DFT results

α-quartz SiO2(10-10) with 7.6 vicinal silanols per nm², etch step (*O)3SiF + H2O(g) → (*O)2SiF(OH) + *OH (H2O breaking the Si-O back bond), 1.31 nm² cell
functional: rev-vdW-DF2//r2SCAN+rVV10
remark: r2SCAN+rVV10 missed its lab check on barriers
forward barrier from the adsorbed state: 1.50 eV
saddle-point energy relative to the separated-reactant asymptote: 0.74 eV
reverse barrier: 1.03 eV